Calculations on the reaction O-H* + Ru(EtCp)2 → O-Ru(EtCp)* + EtCpH (Ru(EtCp)2 = bis(ethylcyclopentadienyl)ruthenium) at a full inhibitor layer of trimethoxy(phenyl)silane (bound by SiPh(OMe)3 + H* → SiC8H11O2* + CH4O; 2.1 per nm²) on amorphous SiO<sub>2</sub> with 4.1×10¹⁴ OH/cm² (1.45 nm² cell, gas at 10 Pa) with transition-state theory on r2SCAN+rVV10 (remark: not checked against measurements; one patch of a glass that a learned potential made; the slab has a lower form; with estimated vibrations) yield a Arrhenius activation energy of the reaction from the adsorbed state (250 °C) of 2.80 eV, a log10 of the prefactor of the reaction from the adsorbed state in s⁻¹ (250 °C) of 11.1, a log10 of the rate constant of the reaction from the adsorbed state in s⁻¹ (250 °C) of -15.9, a log10 of the reverse rate constant in s⁻¹ (250 °C) of 4.9, a Arrhenius activation energy of desorption of the gaseous product (250 °C) of 0.53 eV and a log10 of the prefactor of desorption of the gaseous product in s⁻¹ (250 °C) of 17.7.